formula, symmetry, case, method, remark, result
(001)-oriented TiO2/ZrO2 superlattice in the rutile structure, -, "1 and 1 cation planes in turn, stress-free, space group Cmc21", GGA-PBEsol, not checked against measurements, "ω_min of the optical phonons at Γ (24-atom cell, nonanalytic term excluded) 61 cm^-1; max. optical phonon freq. at Γ (24-atom cell, no NAC) 800 cm^-1"
gas-phase dissociative ionization e⁻ + Si(OMe)3(OPh) → Si(OMe)2(OPh)⁺ + OCH3 + 2 e⁻, -, -, B2GP-PLYP-D3(BJ)//ωB97X-D3(BJ), not checked against measurements, thermodynamic threshold energy at 0 K 11.40 eV
orthorhombic RuHfSi, No. 46, "r2SCAN structure, axes c < a < b", r2SCAN with spin–orbit coupling, -, G/A (ballistic) across (111) 0.277 ×10¹⁵ S/m²
Si DB with Si_2O backbonding near the SiO2/Si(001) interface, -, "1.2 Å into the Si from interface 1, total charge +1, reaction: Si-H → H in one of that atom's back bonds", HSE, one path at one site in one model; this method missed its lab check, energy of the transition state relative to the final state 0.05 eV
CH3O on Si-terminated tetragonal MoSi2(112), -, -, optB88-vdW//rev-vdW-DF2, the same calculation in rev-vdW-DF2 missed its lab check, "reaction energy to form it from the gases CH4, H2O and H2 -0.44 eV"
bare rutile TiO2(110), -, "etch step CH3Cl(g) → CH3 (on 1 O) + Cl (on 1 Ti) (CH3Cl breaking its C-Cl bond), 1.15 nm² cell", ωB97M-V//r2SCAN+rVV10, not checked against measurements; sensitive to the slab's thickness, reactant adsorption energy before reaction (negative means binding) -0.71 eV; energy of the product relative to the separated reactants -1.39 eV
wurtzite GaN, No. 186, "defect pair of a N self-interstitial and a B-for-Ga substitution, charge +2, spin 1/2, about Cs symmetry, nucleus: Ga with 4 N at 1.91 to 2.00 Å, 2.78 Å from the atom with the most spin, mean of 4 alike", DD-PBE0 on HSE06 geometries, the isotropic part lacks core polarization, Fermi contact term for ⁶⁹Ga 95.1 MHz; ⁶⁹Ga anisotropic hyperfine parameter b (A∥ = a + 2b) 12.4 MHz
amorphous indium zinc oxide (1:3 In:Zn) with one O replaced by F, -, "charge +1, as a fluoride ion, with F bonded to In at 2.19 Å, Zn at 2.33 Å, Zn at 2.37 Å, In at 2.53 Å", r²SCAN, a learned potential made the glass, highest harmonic wavenumber of the defect with the host atoms frozen 329 cm^-1; Bader partial charge on that fluorine -0.81 e
cubic BN, -, "defect pair of H at an interstitial site and an O-for-N substitution, in its lowest form at each charge", r²SCAN, the pair may not be bound; not checked against measurements, "P_min (q = +2, EF at VBM), lowest principal value of the elastic dipole tensor Pij (P > 0 for expansion) 5.3 eV; elastic dipole P_mid (intermediate eigenvalue, positive for outward expansion of the crystal), charge +2, EF = VBM 7.8 eV; largest principal value of the elastic dipole tensor in charge state +2 with the Fermi level at the VBM (positive for lattice expansion) 25.7 eV"
polar orthorhombic Hf0.5Zr0.5O2 (space group 29) with cation-site Ga at 12.5% and compensating O vacancies on 3.12% of the O sublattice, -, "(111) film at 0% biaxial strain, one quasi-random Hf14Zr14Ga4O62 cell", r2SCAN+rVV10, -, ECN(O) 3.2; mean bond length of oxygen atoms 2.102 Å
rock salt AlN with Ca on 12.5% of the cation sites and Si on 12.5% of the cation sites, -, "stress-free, one quasi-random Al36Ca6Si6N48 cell", r2SCAN+rVV10, -, ECN(Al) 5.6; mean bond length of aluminum atoms 2.037 Å; ECN(Si) 5.4; mean bond length of silicon atoms 1.925 Å; ECN(Ca) 5.9; mean bond length of calcium atoms 2.234 Å
the reaction Al(Me-amd)(CH3)* → Al(Me-amd)* + CH3* on Ni(111), -, "Me-amd: N,N'-dimethylacetamidinate", r2SCAN+rVV10//rev-vdW-DF2, this method puts whole depositions too far uphill, reaction energy with each species adsorbed separately 0.05 eV
"a-InGaZnO4 (low density, 5.53 g/cc)", -, "O atom (bonded to 4 In; 3.71 Å from the defect) at an O vacancy (charge +2; the missing O was bonded to 2 In and 1 Zn; nearest metals In at 2.2 Å, In at 2.4 Å, Zn at 2.6 Å, Zn at 3.7 Å and Zn at 3.7 Å)", LAK on r2SCAN geometries, such values missed their lab check; a learned potential made the glass, C_Q(¹⁷O) 2.58 MHz
solid Ba(C14H23)2(thf) (C14H23 has SMILES CC(C)c1cc(C(C)C)c(C(C)C)[cH-]1), -, "molecular crystal, space group C2/c, 2 formula units per primitive cell, hypothetical packing copied from the Sr analogue", r2SCAN+rVV10//rev-vdW-DF2, the same calculation in rev-vdW-DF2 missed its lab check on differences between like compounds, electronic energy change on sublimation (no vibrational terms) 191.1 kJ mol⁻¹; ΔH_sub(298 K) estimated as ΔE_static − 2RT 186.1 kJ mol⁻¹
reaction Ir(MeCp)* + O* → Ir* + cyclo[C(CH3)(O)CHCHCHCH]* on Ir(111), -, -, RPBE//rev-vdW-DF2, this method puts whole depositions too far uphill, reaction energy with each species adsorbed separately 1.72 eV
cubic CdTe, No. 216, "in tension along [100], other stresses relaxed", r²SCAN, past the first instability in r2SCAN, "lowest phonon frequency at 32.5% tensile strain (small-supercell wavevectors, translational modes excluded, negative if imaginary) -1.17 THz; lowest phonon frequency at 35% tensile strain (small-supercell wavevectors, translational modes excluded, negative if imaginary) -1.93 THz; lowest phonon frequency at 40% tensile strain (small-supercell wavevectors, translational modes excluded, negative if imaginary) -2.91 THz"